Computed values

BaSrTiMnSe6 [P3m1]; DFT (PBEsol); formation energy: -1.26 eV per atom
Nb6C5N [P-31m, no. 162]; r2SCAN meta-GGA; formation energy: -0.73 eV per atom
Na3Ba3Sb2Bi [P-62m]; HSE06 hybrid DFT; formation energy: -0.97 eV per atom
AgNCO [R-3, no. 148]; SevenNet-l3i5 (machine-learned potential); formation energy: 0.28 eV per atom
CeIrSb [Pnma, no. 62]; DFT (PBEsol); formation energy: -0.84 eV per atom
CsCuS [Cmcm]; PET-OMat-S (machine-learned potential); formation energy: -0.79 eV per atom
Hf6PtP2 [P-62m, no. 189]; DFT (PBEsol); formation energy: -0.90 eV per atom
MnFe3Ni2 [C2/m, no. 12]; r2SCAN meta-GGA (remark: doubtful: it includes the strain energy of another functional's geometry); formation energy: 0.11 eV per atom